DFT results

HISS gives ZrNbCN (Pmma) (+1% biaxial strain in the (001) plane) a calculated band gap of 0.00 eV.
DFT-PBEsol predicts that C40 TiSi2 (+1.5% uniaxial strain along [1-100], other dimensions held) has a calculated band gap of 0.00 eV. In experiments on unstrained TiSi2 (face-centred orthorhombic, Fddd), the band gap is 0 eV (a metal, no gap).
revTPSS gives Sr3HfGeO7 (I4mm) a calculated band gap of 2.93 eV.
GW (G₀W₀@r²SCAN) gives Ga3Al3Sb2PAs3 (Cm) (+1.5% uniaxial strain along [100]) a calculated band gap of 1.57 eV.
PBE0 gives YZnPSe (R-3m) a calculated band gap of 2.20 eV.
SCAN gives BaSrPb (P4/nmm) (remark: doubtful: the gap is so narrow that the bands may be crossed or inverted) a calculated band gap of 0.10 eV.
DFT-HSE06 gives Ca3MoO6 (C2/m) a calculated band gap of 3.79 eV.
RS-DDH predicts that AgSbF4 (P4/mmm) has a calculated band gap of 4.00 eV.
PBEsol+DMFT predicts that K2MnCl4Br2 (I4/mmm) (-1.2% uniaxial strain along [001]) has a calculated band gap of 1.45 eV.
DFT-PBEsol predicts that Cd3In (Pm-3m) has a calculated band gap of 0.00 eV.
DFT (LDA) gives BaNiF6 (R-3m) (+3% biaxial strain in the (0001) plane) a calculated band gap of 1.20 eV.
DFT-HSE06 gives Ni8B3C (P422) (+2.4% biaxial strain in the (110) plane) a calculated band gap of 0.00 eV.
DFT-HSE06 predicts that LaSc4Ga5 (P4/mmm) has a calculated band gap of 0.00 eV.
AM05 predicts that WC (P6_3/mmc) has a calculated band gap of 0.00 eV. Experiment gives WC (P-6m2) a band gap of 0 eV (a metal, no gap).
DFT-HSE06 gives RuAsSe (P2_1) (+2% biaxial strain in the (001) plane) a calculated band gap of 1.76 eV.
MS1 gives MoW2S4Se2 (P-3m1) a calculated band gap of 0.00 eV.